DFT results

evGW@r2SCAN gives Tl₃RbI₄ in No. 65 a theoretical energy gap of 4.38 eV. r2SCAN predicts that Bi₂Eu₂Yb₂O in No. 139 (+3% biaxial strain in the (001) plane) (remark: 4f levels left out) has a theoretical energy gap of 0.00 eV. HSE06 predicts that Hg2GaAlCl4 in Cm has a theoretical energy gap of 1.07 eV. HSE06 gives NbScN₂ in No. 164 a theoretical energy gap of 0.00 eV.